Within HSE06 hybrid DFT, orthorhombic WO2 in Pnma is found to have a theoretical band gap of 1.61 eV.
orthorhombic MgMnB<sub>24</sub>C<sub>4</sub> in Imm2, orthorhombic was studied in HSE06 hybrid DFT, where its theoretical band gap equals 2.49 eV.
rhombohedral LiErSe<sub>2</sub> in R-3m, rhombohedral was studied in HSE06 hybrid DFT (remark: 4f levels left out), where its theoretical band gap equals 2.43 eV.
GeSi8C9 in Imm2 was studied in TASK, where its theoretical band gap equals 1.87 eV.
cubic CdTe in Pm-3n, cubic was studied in HSE06 hybrid DFT, where its theoretical band gap equals 1.53 eV. In experiments on CdTe (F-43m), the band gap is 1.5 eV (bulk).
CdGaSbS in Pmn21 was studied in HSE06 hybrid DFT, where its theoretical band gap equals 0.96 eV.
trigonal YGeAsO<sub>6</sub> in P312, trigonal was studied in DD-r2SCANH with spin-orbit coupling, where its theoretical band gap equals 7.37 eV.
rhombohedral Zr<sub>3</sub>C<sub>2</sub>O<sub>2</sub> in R-3m, rhombohedral was studied in r2SCAN meta-GGA, where its theoretical band gap equals 0.00 eV.
Within r2SCAN+rVV10, Ni2AsSe in P-6m2 is found to have a theoretical band gap of 0.00 eV.
tetragonal BeSiS<sub>3</sub> in I-42d, tetragonal was studied in r2SCAN meta-GGA, where its theoretical band gap equals 3.11 eV.
Within HSE06 hybrid DFT, rhombohedral Sr<sub>3</sub>Al<sub>2</sub>O<sub>6</sub> in R3c, rhombohedral is found to have a theoretical band gap of 5.18 eV. When Sr3Al2O6 (Pa-3) is measured, the band gap is 6.3 eV.
tetragonal Zn<sub>2</sub>NiO<sub>4</sub> in P4<sub>1</sub>22, tetragonal was studied in r2SCAN+U, where its theoretical band gap equals 0.97 eV.
tetragonal GaGe<sub>6</sub>Sb in I-42m, tetragonal was studied in HSE06 hybrid DFT, where its theoretical band gap equals 0.36 eV.
monoclinic BaTeF<sub>6</sub> in P2<sub>1</sub>, monoclinic was studied in r2SCAN+rVV10, where its theoretical band gap equals 5.13 eV.
Within r2SCAN meta-GGA, cubic RaS in Fm-3m, cubic is found to have a theoretical band gap of 2.78 eV.
Within DD-r2SCANH with spin-orbit coupling, orthorhombic LiAl<sub>2</sub>TaN<sub>4</sub> in Pmn2<sub>1</sub>, orthorhombic is found to have a theoretical band gap of 5.34 eV.
Sc4Ti3O12 in R3m was studied in DD-r2SCANH, where its theoretical band gap equals 4.60 eV.
Within HSE06 hybrid DFT, GeAs4Se8 in F-43m is found to have a theoretical band gap of 0.89 eV.
Within HSE06 hybrid DFT, monoclinic Ag<sub>2</sub>CuAsS<sub>4</sub> in Pc, monoclinic is found to have a theoretical band gap of 1.53 eV.
monoclinic HfTi<sub>2</sub>TaN<sub>4</sub> in C2/m, monoclinic was studied in r2SCAN meta-GGA, where its theoretical band gap equals 0.00 eV.
Within HSE06 hybrid DFT, rhombohedral CuCrO<sub>2</sub> in R-3m, rhombohedral is found to have a theoretical band gap of 3.27 eV. Experiment gives it a band gap of 3.2 eV.
Within HSE06 hybrid DFT, theta-Al2O3 in C2/m is found to have a theoretical band gap of 6.57 eV. Experimentally, it has a band gap of 7.4 eV (θ).
Within HSE06 hybrid DFT, trigonal LiBaIrF<sub>6</sub> in P-31c, trigonal is found to have a theoretical band gap of 4.69 eV.
Within HSE06 hybrid DFT, rhombohedral KSbO<sub>3</sub> in R-3, rhombohedral is found to have a theoretical band gap of 4.70 eV.